Relaxed structures from a DFT study of an N vacancy near the interface of pseudomorphic Al0.5Ga0.5N on GaN(0001)

They can include metastable forms and reference structures, such as a clean host or a free molecule. Learned potentials proposed many of the starting structures, and made any amorphous part.

A periodic cell (Al80Ga240N319, charge +2, net moment 1 μB), relaxed in HSE06:
639
Lattice="12.7344 11.0283 0 -12.7344 11.0283 0 0 0 25.6158" pbc="T T T"
N 0.01 1.847 0.713
N -4.778 4.594 0.676
N -1.587 4.595 0.72
N 1.588 4.585 0.672
N 4.779 4.587 0.714
N -6.373 7.349 0.674
N 3.185 7.35 0.722
N -3.185 7.353 0.721
N -0.007 7.351 0.675
N 6.369 7.35 0.675
N -11.131 10.116 0.713
N -7.971 10.113 0.672
N -4.778 10.113 0.721
N -1.597 10.109 0.676
N 1.592 10.109 0.721
N 4.773 10.107 0.677
N 7.963 10.111 0.72
N 11.144 10.111 0.677
N -6.373 12.874 0.714
N -3.186 12.869 0.674
N 0.002 12.868 0.721
N 3.181 12.865 0.677
N 6.368 12.868 0.721
N 9.548 12.869 0.675
N -4.782 15.62 0.677
N -1.59 15.625 0.72
N 1.59 15.623 0.676
N 4.776 15.625 0.721
N -3.18 18.382 0.721
N 0.001 18.378 0.675
N 3.185 18.387 0.72
Ga -3.194 3.677 1.333
Ga -4.779 6.426 1.333
Ga -1.593 6.438 1.347
Ga 1.575 6.464 1.337
Ga -6.351 9.162 1.337
Ga -3.174 9.191 1.346
Ga -0.007 9.194 1.332
Ga 3.188 9.201 1.346
Ga 6.363 9.194 1.332
Ga 9.55 9.191 1.346
Ga -1.59 11.945 1.332
Ga 4.769 11.946 1.331
Ga 11.107 11.939 1.336
Ga 1.597 11.951 1.345
Ga 7.956 11.951 1.345
Ga -3.184 14.705 1.333
Ga 0.006 14.706 1.345
Ga 3.178 14.699 1.332
Ga 6.369 14.706 1.345
Ga -4.776 17.461 1.333
Ga -1.589 17.46 1.346
Ga 1.588 17.452 1.333
Ga 4.778 17.457 1.347
Ga -0.025 20.193 1.336
Ga -0.009 3.687 1.359
Ga 3.176 3.858 1.409
Ga 4.79 6.467 1.35
Ga -9.547 9.178 1.359
Ga -11.292 11.862 1.421
Ga -7.806 11.851 1.409
Ga -4.74 11.945 1.35
Ga -6.35 14.715 1.359
N -3.186 3.675 3.291
N 0.001 3.678 3.304
N 3.181 3.677 3.304
N -4.779 6.433 3.291
N -1.591 6.435 3.3
N 1.589 6.429 3.291
N 4.776 6.431 3.299
N -9.55 9.192 3.304
N -6.373 9.192 3.291
N -3.185 9.193 3.299
N -0.003 9.189 3.291
N 3.185 9.189 3.299
N 6.365 9.188 3.291
N 9.554 9.193 3.299
N -11.143 11.948 3.314
N -7.961 11.946 3.304
N -1.596 11.946 3.291
N 1.593 11.948 3.299
N 4.773 11.945 3.291
N 7.961 11.948 3.299
N 11.144 11.948 3.29
N -4.778 11.95 3.299
N -6.366 14.706 3.304
N -3.187 14.704 3.291
N 0.001 14.706 3.299
N 3.181 14.704 3.291
N 6.368 14.706 3.299
N -4.778 17.461 3.291
N -1.59 17.464 3.299
N 1.589 17.461 3.292
N 4.776 17.464 3.3
N 0.001 20.221 3.29
Ga -4.778 4.595 3.936
Ga -1.604 4.601 3.938
Ga -6.367 7.347 3.939
Ga -3.187 7.353 3.933
Ga -0.005 7.358 3.939
Ga 3.182 7.357 3.937
Ga 6.372 7.358 3.938
Ga -4.774 10.108 3.938
Ga -1.591 10.111 3.936
Ga 1.59 10.11 3.932
Ga 4.775 10.112 3.935
Ga 7.957 10.11 3.933
Ga 11.14 10.109 3.94
Ga -9.551 12.867 3.948
Ga -3.177 12.869 3.938
Ga 0 12.866 3.931
Ga 3.184 12.866 3.934
Ga 6.364 12.866 3.931
Ga 9.544 12.869 3.938
Ga -4.765 15.63 3.941
Ga -1.59 15.623 3.933
Ga 1.592 15.621 3.935
Ga 4.773 15.62 3.932
Ga -3.183 18.381 3.933
Ga 0 18.375 3.938
Ga 3.182 18.369 3.938
Ga -0.022 1.85 3.957
Ga 1.57 4.608 3.96
Ga 4.795 4.607 3.956
Ga -11.144 10.085 3.957
Ga -7.959 10.086 3.96
Ga -6.348 12.879 3.956
N 0 1.839 5.897
N -4.776 4.596 5.89
N -1.592 4.595 5.891
N 1.591 4.594 5.898
N 4.774 4.594 5.897
N 3.182 7.35 5.889
N -6.368 7.354 5.891
N -3.185 7.352 5.889
N 0 7.351 5.891
N 6.366 7.351 5.891
N -11.143 10.11 5.897
N -7.961 10.111 5.899
N -4.778 10.11 5.89
N -1.593 10.109 5.89
N 1.59 10.108 5.888
N 4.775 10.108 5.889
N 7.958 10.109 5.888
N 11.143 10.111 5.891
N -9.551 12.867 5.887
N -6.37 12.867 5.897
N -3.186 12.867 5.891
N -0.002 12.866 5.887
N 3.183 12.867 5.889
N 6.366 12.866 5.887
N 9.552 12.866 5.89
N -4.777 15.623 5.892
N -1.594 15.624 5.888
N 1.591 15.625 5.89
N 4.774 15.624 5.888
N -3.185 18.381 5.888
N 0 18.383 5.891
N 3.182 18.382 5.891
Ga -3.186 3.677 6.53
Ga -0.006 3.679 6.54
Ga 3.183 3.678 6.54
Ga -4.776 6.433 6.529
Ga -1.594 6.435 6.53
Ga 1.591 6.439 6.535
Ga 4.774 6.438 6.535
Ga -9.552 9.185 6.54
Ga -6.364 9.188 6.536
Ga -3.184 9.19 6.529
Ga -0.001 9.192 6.528
Ga 3.182 9.192 6.528
Ga 6.366 9.192 6.528
Ga 9.548 9.19 6.529
Ga -11.145 11.947 6.54
Ga -7.959 11.947 6.54
Ga -4.772 11.945 6.535
Ga -1.591 11.948 6.528
Ga 1.591 11.948 6.526
Ga 4.774 11.948 6.526
Ga 7.956 11.947 6.527
Ga 11.137 11.946 6.535
Ga -6.364 14.707 6.54
Ga -3.182 14.705 6.53
Ga -0.001 14.704 6.527
Ga 3.183 14.704 6.526
Ga 6.365 14.704 6.527
Ga -4.775 17.463 6.53
Ga -1.594 17.461 6.528
Ga 1.59 17.46 6.53
Ga 4.774 17.459 6.53
Ga -0.005 20.216 6.535
N -3.184 3.676 8.483
N -0.001 3.676 8.491
N 3.183 3.675 8.487
N -4.777 6.434 8.482
N -1.593 6.433 8.486
N 1.591 6.432 8.486
N 4.774 6.432 8.488
N -9.552 9.191 8.491
N -6.369 9.191 8.486
N -3.186 9.191 8.485
N -0.001 9.19 8.482
N 3.182 9.189 8.484
N 6.366 9.19 8.482
N 9.55 9.191 8.485
N -11.143 11.948 8.489
N -7.961 11.948 8.487
N -4.778 11.947 8.488
N -1.594 11.947 8.482
N 1.59 11.947 8.483
N 4.774 11.947 8.48
N 7.958 11.947 8.484
N 11.143 11.948 8.486
N -6.369 14.704 8.49
N -3.185 14.705 8.483
N -0.002 14.704 8.483
N 3.182 14.705 8.481
N 6.366 14.704 8.483
N -4.777 17.461 8.483
N -1.593 17.462 8.484
N 1.591 17.463 8.483
N 4.774 17.462 8.485
N -0.001 20.22 8.486
Ga -0.004 1.837 9.129
Ga -4.777 4.596 9.118
Ga -1.596 4.596 9.126
Ga 1.591 4.597 9.126
Ga 4.773 4.596 9.129
Ga -6.368 7.352 9.121
Ga -3.187 7.352 9.122
Ga -0.001 7.354 9.121
Ga 3.181 7.353 9.125
Ga 6.368 7.354 9.121
Ga -11.146 10.108 9.129
Ga -7.959 10.109 9.126
Ga -4.777 10.108 9.126
Ga -1.592 10.11 9.118
Ga 1.589 10.109 9.12
Ga 4.775 10.11 9.117
Ga 7.956 10.109 9.121
Ga 11.141 10.109 9.123
Ga -9.551 12.867 9.129
Ga -6.369 12.866 9.129
Ga -3.182 12.867 9.121
Ga -0.002 12.866 9.12
Ga 3.183 12.867 9.116
Ga 6.364 12.866 9.12
Ga 9.549 12.867 9.121
Ga -4.774 15.625 9.123
Ga -1.593 15.623 9.121
Ga 1.592 15.623 9.118
Ga 4.773 15.622 9.12
Ga -3.186 18.38 9.122
Ga 0 18.38 9.121
Ga 3.181 18.378 9.125
N -0.003 1.837 11.084
N -4.775 4.596 11.073
N -1.595 4.593 11.082
N 1.593 4.596 11.079
N 4.771 4.593 11.084
N -6.367 7.354 11.075
N -3.188 7.351 11.079
N 0.001 7.353 11.075
N 3.18 7.35 11.082
N 6.367 7.353 11.075
N -11.146 10.109 11.084
N -7.959 10.111 11.079
N -4.78 10.108 11.082
N -1.591 10.11 11.073
N 1.588 10.107 11.078
N 4.776 10.11 11.072
N 7.955 10.108 11.079
N 11.144 10.111 11.077
N -9.55 12.867 11.081
N -6.372 12.865 11.084
N -3.184 12.867 11.075
N -0.004 12.865 11.078
N 3.184 12.867 11.072
N 6.363 12.865 11.078
N 9.552 12.867 11.075
N -4.775 15.624 11.077
N -1.596 15.622 11.079
N 1.592 15.625 11.073
N 4.771 15.622 11.078
N -3.188 18.379 11.079
N 0.001 18.382 11.075
N 3.18 18.38 11.082
Ga -3.188 3.675 11.719
Ga 0 3.677 11.712
Ga 3.18 3.675 11.725
Ga -4.779 6.431 11.718
Ga -1.592 6.435 11.708
Ga 1.588 6.432 11.721
Ga 4.776 6.435 11.71
Ga -9.551 9.191 11.712
Ga -6.371 9.188 11.721
Ga -3.183 9.191 11.707
Ga -0.004 9.19 11.717
Ga 3.184 9.192 11.707
Ga 6.363 9.19 11.717
Ga 9.55 9.191 11.707
Ga -11.142 11.948 11.714
Ga -7.963 11.946 11.725
Ga -4.774 11.948 11.71
Ga -1.595 11.946 11.717
Ga 1.592 11.949 11.705
Ga 4.771 11.946 11.716
Ga 7.958 11.948 11.706
Ga 11.138 11.946 11.721
Ga -6.367 14.706 11.712
Ga -3.187 14.703 11.719
Ga 0.001 14.705 11.706
Ga 3.18 14.702 11.716
Ga 6.367 14.705 11.706
Ga -4.779 17.461 11.719
Ga -1.592 17.462 11.707
Ga 1.588 17.459 11.718
Ga 4.776 17.461 11.708
Ga -0.004 20.217 11.721
N -3.215 3.659 13.685
N 0.03 3.693 13.667
N 3.152 3.658 13.692
N -4.807 6.416 13.685
N 1.56 6.415 13.688
N -1.563 6.451 13.662
N 4.805 6.45 13.665
N -9.522 9.209 13.667
N -6.399 9.174 13.688
N -3.154 9.208 13.661
N -0.031 9.173 13.684
N 3.213 9.208 13.66
N 6.336 9.173 13.684
N 9.58 9.208 13.661
N -7.991 11.931 13.692
N -1.623 11.93 13.684
N 4.744 11.93 13.683
N 11.112 11.93 13.688
N -11.112 11.966 13.669
N -4.747 11.966 13.665
N 1.621 11.965 13.659
N 7.988 11.965 13.66
N -6.339 14.722 13.667
N -3.215 14.687 13.685
N 0.029 14.722 13.66
N 3.152 14.687 13.683
N 6.397 14.722 13.66
N -4.807 17.444 13.685
N 1.56 17.444 13.685
N -1.562 17.479 13.661
N 4.805 17.479 13.661
N -0.031 20.202 13.688
Ga 0.001 1.839 14.284
Al -4.779 4.594 14.264
Ga -1.592 4.597 14.278
Al 1.59 4.595 14.27
Ga 4.776 4.597 14.283
Al -6.37 7.35 14.265
Ga -3.183 7.354 14.278
Al -0.003 7.353 14.265
Ga 3.185 7.356 14.278
Al 6.365 7.353 14.265
Ga -11.142 10.111 14.284
Al -7.961 10.109 14.27
Ga -4.773 10.11 14.278
Al -1.594 10.109 14.264
Ga 1.593 10.112 14.277
Al 4.773 10.11 14.264
Ga 7.96 10.111 14.277
Al 11.139 10.108 14.265
Al -9.553 12.866 14.273
Ga -6.366 12.867 14.283
Al -3.185 12.866 14.265
Ga 0.002 12.868 14.276
Al 3.181 12.866 14.263
Ga 6.368 12.868 14.276
Al 9.547 12.866 14.265
Al -4.776 15.624 14.265
Ga -1.59 15.625 14.277
Al 1.59 15.622 14.264
Ga 4.776 15.624 14.277
Ga -3.182 18.382 14.278
Al -0.002 18.379 14.265
Ga 3.185 18.38 14.278
N 0.029 1.854 16.246
N -4.809 4.577 16.161
N -1.565 4.612 16.238
N 1.56 4.576 16.171
N 4.801 4.612 16.246
N -6.401 7.333 16.162
N -0.034 7.334 16.162
N 6.334 7.334 16.162
N -3.156 7.369 16.237
N 3.211 7.37 16.238
N -11.115 10.128 16.246
N -7.992 10.093 16.171
N -4.747 10.126 16.238
N -1.625 10.091 16.162
N 1.619 10.127 16.236
N 4.742 10.091 16.161
N 7.986 10.126 16.236
N 11.108 10.09 16.163
N -9.584 12.848 16.175
N -3.216 12.848 16.162
N 3.15 12.848 16.16
N 9.517 12.848 16.162
N -6.341 12.882 16.246
N 0.028 12.883 16.236
N 6.394 12.883 16.236
N -4.808 15.605 16.163
N -1.564 15.64 16.236
N 1.559 15.604 16.161
N 4.803 15.64 16.236
N -3.156 18.397 16.237
N -0.033 18.361 16.162
N 3.211 18.396 16.238
Ga -3.196 3.671 16.801
Al 0.001 3.681 16.797
Ga 3.174 3.67 16.811
Ga -4.785 6.427 16.801
Al -1.588 6.438 16.798
Ga 1.581 6.433 16.8
Al 4.78 6.441 16.797
Al -9.547 9.19 16.797
Ga -6.374 9.182 16.8
Al -3.178 9.193 16.798
Ga -0.01 9.187 16.801
Al 3.188 9.196 16.797
Ga 6.357 9.187 16.801
Al 9.553 9.193 16.797
Ga -7.97 11.943 16.811
Al -4.767 11.949 16.797
Ga -1.6 11.942 16.801
Ga 4.765 11.943 16.801
Ga 11.128 11.941 16.8
Al -11.138 11.951 16.809
Al 1.596 11.951 16.797
Al 7.961 11.95 16.797
Al -6.36 14.709 16.797
Ga -3.192 14.699 16.801
Al 0.005 14.707 16.797
Ga 3.174 14.698 16.801
Al 6.371 14.707 16.797
Ga -4.785 17.458 16.801
Al -1.588 17.464 16.797
Ga 1.581 17.454 16.801
Al 4.78 17.462 16.797
Ga -0.013 20.211 16.8
N 0.03 3.698 18.695
N -1.559 6.454 18.695
N 4.809 6.458 18.695
N -9.518 9.206 18.695
N -3.15 9.21 18.695
N 3.217 9.212 18.695
N 9.583 9.21 18.695
N -11.106 11.969 18.718
N -4.738 11.966 18.695
N 1.625 11.967 18.693
N 7.99 11.967 18.694
N -6.33 14.727 18.695
N 0.034 14.724 18.694
N 6.4 14.724 18.694
N -1.56 17.48 18.694
N 4.809 17.48 18.695
N -3.217 3.658 18.764
N 3.152 3.656 18.788
N -4.807 6.414 18.763
N 1.559 6.42 18.764
N -6.397 9.17 18.764
N -0.032 9.174 18.763
N 6.335 9.174 18.763
N -7.993 11.931 18.788
N -1.623 11.929 18.763
N 4.742 11.93 18.762
N 11.106 11.928 18.763
N -3.215 14.686 18.764
N 3.151 14.686 18.762
N -4.808 17.445 18.764
N 1.559 17.442 18.764
N -0.036 20.198 18.764
Ga -0.006 1.847 19.317
Al -4.784 4.591 19.327
Ga -1.591 4.604 19.326
Al 1.576 4.601 19.318
Ga 4.793 4.61 19.315
Al -6.372 7.345 19.326
Ga -3.178 7.357 19.328
Al -0.009 7.354 19.327
Ga 3.19 7.363 19.327
Al 6.364 7.354 19.327
Ga -11.139 10.1 19.317
Al -7.963 10.094 19.318
Ga -4.765 10.112 19.327
Al -1.597 10.108 19.328
Ga 1.599 10.117 19.328
Al 4.769 10.109 19.328
Ga 7.965 10.116 19.328
Al 11.133 10.104 19.326
Al -9.557 12.863 19.349
Ga -6.347 12.875 19.315
Al -3.184 12.864 19.327
Ga 0.009 12.871 19.328
Al 3.177 12.863 19.328
Ga 6.372 12.871 19.328
Al 9.539 12.864 19.326
Al -4.775 15.624 19.327
Ga -1.582 15.627 19.327
Al 1.586 15.618 19.328
Ga 4.782 15.625 19.328
Ga -3.175 18.386 19.327
Al -0.008 18.373 19.326
Ga 3.191 18.377 19.326
N -4.812 4.574 21.223
N 1.544 4.587 21.219
N -6.402 7.328 21.224
N -0.039 7.336 21.224
N 6.335 7.336 21.224
N -7.991 10.074 21.219
N -1.628 10.091 21.224
N 4.74 10.09 21.224
N 11.106 10.089 21.224
N -3.215 12.847 21.224
N 3.148 12.846 21.223
N 9.51 12.847 21.223
N -4.808 15.606 21.224
N 1.557 15.602 21.223
N -0.037 18.356 21.223
N 0.015 1.859 21.287
N -1.565 4.615 21.293
N 4.816 4.624 21.288
N -3.155 7.37 21.293
N 3.213 7.371 21.294
N -11.118 10.113 21.287
N -4.746 10.127 21.294
N 1.621 10.128 21.293
N 7.989 10.128 21.293
N -9.586 12.847 21.3
N -6.323 12.888 21.288
N 0.031 12.884 21.292
N 6.395 12.884 21.292
N -1.561 15.64 21.293
N 4.805 15.64 21.292
N -3.153 18.398 21.293
N 3.213 18.395 21.293
Ga 3.174 3.734 21.797
Al -11.188 11.922 21.809
Ga -7.915 11.911 21.797
Ga -3.199 3.672 21.855
Al -0.006 3.683 21.852
Ga -4.784 6.424 21.856
Al -1.591 6.439 21.857
Ga 1.575 6.445 21.855
Al 4.785 6.452 21.856
Al -9.549 9.182 21.852
Ga -6.367 9.171 21.855
Al -3.176 9.192 21.858
Ga -0.011 9.19 21.857
Al 3.188 9.199 21.858
Ga 6.357 9.191 21.856
Al 9.551 9.192 21.858
Al -4.755 11.948 21.856
Ga -1.596 11.942 21.856
Ga 4.763 11.943 21.857
Ga 11.115 11.939 21.853
Al 1.597 11.952 21.859
Al 7.958 11.951 21.858
Al -6.352 14.714 21.852
Ga -3.189 14.7 21.856
Al 0.006 14.706 21.859
Ga 3.173 14.697 21.857
Al 6.37 14.706 21.859
Ga 1.581 17.45 21.855
Ga -4.783 17.46 21.855
Al -1.589 17.461 21.858
Al 4.78 17.459 21.858
Ga -0.021 20.2 21.853
N -11.133 11.954 23.735
N -3.218 3.657 23.818
N 0.036 3.695 23.755
N 3.151 3.674 23.805
N -4.81 6.414 23.818
N 1.557 6.412 23.821
N -1.558 6.454 23.756
N 4.81 6.453 23.758
N -9.517 9.213 23.755
N -6.404 9.172 23.821
N -3.15 9.211 23.757
N -0.035 9.171 23.819
N 3.218 9.21 23.757
N 6.333 9.172 23.819
N 9.586 9.211 23.757
N -7.978 11.922 23.805
N -1.626 11.928 23.818
N 4.741 11.928 23.819
N 11.108 11.929 23.82
N -4.742 11.969 23.758
N 1.627 11.967 23.756
N 7.993 11.968 23.756
N -6.333 14.725 23.756
N -3.218 14.685 23.819
N 0.035 14.725 23.756
N 3.149 14.685 23.819
N 6.402 14.725 23.756
N -4.81 17.442 23.819
N 1.558 17.442 23.818
N -1.557 17.482 23.756
N 4.809 17.482 23.756
N -0.034 20.199 23.82
Al -9.553 12.866 23.914
Ga -0.013 1.849 24.368
Al -4.783 4.593 24.391
Ga -1.596 4.603 24.381
Al 1.577 4.599 24.38
Ga 4.795 4.609 24.37
Al -6.372 7.345 24.389
Ga -3.181 7.356 24.382
Al -0.008 7.355 24.389
Ga 3.187 7.362 24.381
Al 6.368 7.356 24.389
Ga -11.14 10.094 24.368
Al -7.964 10.095 24.38
Ga -4.767 10.11 24.38
Al -1.595 10.109 24.391
Ga 1.596 10.115 24.383
Al 4.772 10.11 24.392
Ga 7.963 10.114 24.382
Al 11.134 10.105 24.39
Ga -6.347 12.878 24.37
Al -3.18 12.867 24.389
Ga 0.007 12.87 24.383
Al 3.18 12.864 24.392
Ga 6.369 12.87 24.383
Al 9.539 12.867 24.389
Al -4.771 15.626 24.39
Ga -1.584 15.626 24.382
Al 1.589 15.618 24.392
Ga 4.779 15.623 24.383
Ga -3.177 18.384 24.382
Al -0.005 18.372 24.389
Ga 3.188 18.374 24.381
